Within DFT-PBEsol, trigonal ScGaN₂ (space group #156) (+2% (0001) biaxial strain) is found to have a lattice constant a of 3.425 Å, a lattice constant c of 5.076 Å, a density of 4.593 g/cm³, a mean distance to the nearest neighbour of 1.993 Å, a shortest distance from Ga to its first shell of neighbours of 1.948 Å and a longest distance from Ga to its first shell of neighbours of 2.035 Å.